initially bare diamond(100), with symmetric dimers (2×1), after adsorbing 15.8 Cl per nm², 1.01 nm² cell by rev-vdW-DF2//r2SCAN+rVV10 (remark: a rebuilt layer, which a real surface needn't reach; r2SCAN+rVV10 missed its lab check on level shifts; r2SCAN+rVV10's magnetism here may be an artefact) => shift of the vacuum level from the unmodified surface (against the potential deep in the slab) -0.09 eV
monoclinic HfO2 [P21/c], pair made of a copper interstitial defect and silicon incorporated on the hafnium sublattice, charge 0, spin 1/2, about C1 symmetry, nucleus: Cu with 5 O at 2.02 to 2.23 Å, 1 Si at 2.16 Å and 2 Hf at 2.71 to 2.81 Å, part of the defect and with the most spin by HSE06 => net spin on the atom (in its Voronoi cell) 0.385 electrons, net s spin on the atom (in its PAW sphere) 0.022 electrons, net p spin on the atom (in its PAW sphere) 0.027 electrons, net d spin on the atom (in its PAW sphere) 0.291 electrons
single Pb atom on freestanding monolayer 1H-MoTe2 with a V_Mo defect by r2SCAN+rVV10 (remark: not checked against measurements; leaving the opening costs more) => barrier to pass through the sheet from its deepest site 1.65 eV
*BHF2 → *BF2 + *H over Rh(100) by harmonic transition-state theory on optB88-vdW//rev-vdW-DF2 (remark: the same calculation in rev-vdW-DF2 missed its lab check on barriers; no saddle was found on the path) => log10 of the forward rate constant in s⁻¹ (200 °C) 13.0, log10 of the forward rate constant in s⁻¹ (300 °C) 13.1, log10 of the forward rate constant in s⁻¹ (400 °C) 13.1, log10 of the backward rate constant in s⁻¹ (300 °C, per site at unit coverages) 4.6, log10 of the reaction probability per collision from the gas (300 °C) -0.5
orthorhombic Sb2Se3, vanadium incorporated on the antimony sublattice, Wyckoff 4c, CN = 5 (Se), d_avg = 2.84 Å by HSE06 => distance from the V atom to its nearest neighbour, Se (charge +1) 2.23 Å, displacement of the V atom from the lattice site (charge +1) 0.72 Å, distance from the V atom to its nearest neighbour, Se (charge 0) 2.38 Å, displacement of the V atom from the lattice site (charge 0) 0.45 Å, distance from the V atom to its nearest neighbour, Se (charge -1) 2.56 Å, displacement of the V atom from the lattice site (charge -1) 0.23 Å
slab model of the monoclinic Hf0.5Zr0.5O2 (111) surface (P21/c, free-standing, 6 cation layers), Hf and Zr in alternate planes, bare, doped with 1 Si for Hf per 49 Å² cell, dopants in the second cation layer by PBEsol on r2SCAN+rVV10 geometries (remark: the same calculation in r2SCAN+rVV10 missed its lab check) => segregation energy from the film's middle (negative if favorable) -0.555 eV per Si
CoCp(CO)2 adsorbed on Si-terminated CoSi2(111) precovered with 2.7 N(CH3)2 per nm², 1.49 nm² cell by rev-vdW-DF2 (remark: this method missed its lab check on clean surfaces) => adsorption energy (negative if bound) -1.21 eV, change in adsorption energy from the clean surface (positive if weaker) 0.11 eV
Sr- and Ta-codoped o-ZrO2 (Pca2₁), Sr at 3.12% and Ta at 6.25% of the cation sublattice, zero external stress, single Zr29Ta2SrO64 SQS cell, concerted ferroelectric switching via tetragonal geometry by PBEsol (remark: not checked against measurements) => switching barrier 40.0 meV per formula unit, energy of the reversed state relative to the start, with the dopants left in place -4.6 meV per formula unit, spontaneous polarization (half the charge switched along c) 54.2 μC/cm²
GeSe2 (amorphous), reaction Ge-Se + H2O → Ge-OH + H-Se of one molecule with one Ge-Se bond, attack on Ge bonded to 4 Se, cleaving one typical 2.4 Å bond to Se that bridges 2 Ge at 101° by rev-vdW-DF2 on r2SCAN+rVV10 geometries (remark: not checked against measurements; a learned potential made the glass) => energy of the molecule beside the bond before it reacts (relative to the free gas and the empty glass) -0.37 eV
amorphous In-Ga oxide (In:Ga = 1:2), Ga atom (bonded to 4 O; 3.25 Å from the defect) at interstitial H (charge -1; as H on metal; nearest metals In at 1.8 Å, Ga at 1.9 Å, Ga at 2.6 Å, In at 2.7 Å and Ga at 3.2 Å) by r2SCAN (remark: not checked against measurements; a learned potential made the glass; usually not the lowest form at this charge; without the cell's charged background, about 0.2 eV higher per unit of positive charge; with the core hole its sign may differ) => initial-state Ga 1s binding-energy shift (relative to its element's mean in the defect-free film) -0.07 eV, initial-state Ga 1s binding-energy shift (relative to the same atom without the defect) -0.24 eV
aqueous oxidation of the Si-Si bond of SiH2(NH2)-SiH3 (a cluster model of silicon-rich nitride) by peracetic acid, with 3 extra water molecules treated explicitly, 1 mol L⁻¹ etchant, oxidation via a multistep mechanism by LC-ωPBE-D3(BJ)/SMD//B3LYP-D4 (remark: this method missed its lab check; the change with temperature is unreliable; probably overstates the barrier, as another protonated group would leave first) => log10 of the Eyring rate per bond in s⁻¹ (80 °C, 1 mol/L of etchant) 3.4
α-Al2O3, pair made of an oxygen monovacancy and nitrogen incorporated on the oxygen sublattice, charge 0, C1 symmetry, local vibrational mode: the only one by HSE06 at r2SCAN's lattice (remark: its lab check passed, but had no case like this) => harmonic wavenumber 929 cm-1